1. monoclinic ZrO2 in P21/c, N on O's site next to interstitial F, charge -1, spin 1/2, on the O site with 3 Zr at a mean 2.09 Å, about C1 symmetry, nucleus: Zr with 6 O at 2.05 to 2.32 Å and 1 N at 2.18 Å, 2.18 Å from the atom with the most spin: DD-PBE0 on HSE06 geometries (remark: this charge is never the stable one; the isotropic part is numerically unsure by about 3 MHz; the isotropic part lacks core polarization) a_iso(⁹¹Zr) 8.53 MHz
2. ordered Hf0.5Zr0.5O2 in Pc, W_Hf–Mg_Hf center, polar orthorhombic phase, Hf and Zr in alternate (001) planes, charge +1, spin 1/2, about C1 symmetry, nucleus: Zr with 7 O at 2.02 to 2.28 Å, 2.28 Å from the atom with the most spin: r²SCAN on HSE06 geometries (remark: the isotropic part is numerically unsure by about 3 MHz; the isotropic part lacks core polarization; in a test radical the isotropic part was over 25% off the all-electron value) a_iso(⁹¹Zr) 9.89 MHz